Formula; Symmetry; Method; Result
YTaSi; P4/nmm; r²SCAN; "elastic constant (C11) 172 GPa; elastic constant (C12) 131 GPa; elastic constant (C13) 56.5 GPa; elastic constant (C33) 188 GPa; elastic constant (C44) 74.0 GPa; elastic constant (C66) 119 GPa"
Gd2S3-type Y2O3; Pnma; r²SCAN; "elastic constant (C11) 268 GPa; elastic constant (C12) 97.5 GPa; elastic constant (C13) 118 GPa; elastic constant (C22) 354 GPa; elastic constant (C23) 86.9 GPa; elastic constant (C33) 203 GPa"